A Ga atom (bonded to 5 O; 2.63 Å from the defect) at interstitial H (charge -1; as a hydroxyl; nearest metals Ga at 2.4 Å, Ga at 2.5 Å, Zn at 2.5 Å, Ga at 2.6 Å and In at 2.7 Å) in amorphous InGaZnO$_{4}$ quenched at 3 K/ps was studied in DFT (r2SCAN) (remark: such values missed their lab check; a learned potential made the glass; metals trap two of the electrons, and in HSE06 such forms are almost never as stable as charge +1; includes a lasting rearrangement of the glass), where its quadrupole coupling C_Q of ⁷¹Ga equals -8.3 MHz and its field-gradient asymmetry η equals 0.76.